Calculated properties

With r²SCAN, we obtain for a slab cut parallel to the (110) plane of RuAl (ruthenium monoaluminide) (~11 Å thick, outermost Al replaced by Ta) a work function of 4.94 eV.
Calculations on the (001) surface plane of β-stannous telluride (15.7 Å thick) with HSE yield an electron affinity of 3.73 eV. Experiment gives SnTe (Fm-3m) an electron affinity of 4.2 eV (8e+20 carriers per cm³, from Al-Al2O3-SnTe junction, tunnelling).
With r²SCAN, we obtain for the (11$\bar{2}$0) surface plane of CrMo$_{3}$C$_{2}$N$_{2}$ (space group P$\bar{6}$m2, #187) (4.2 Å thick) (remark: doubtful: it includes the strain energy of another functional's geometry) a surface energy of 2.95 J/m2.
Calculations on V substituting for W in WMoS2Se2 (space group P-6m2) (1 in 4) with PBE+D3(BJ) yield a substitution energy of -0.16 eV.